Computed values

Compound & Case & Method & Remark & Bulk-to-segregation-site energy difference for the solute, substitutional in bulk MoSi$_2$ as reference (negative = exothermic segregation) [eV] \\
\hline
Al substituting on the Mo site at the (211) twin interface in C11b-type MoSi$_2$ & substituting on the most open Mo site, one solute atom per 0.85 nm² & r²SCAN & not checked against measurements & -0.65 \\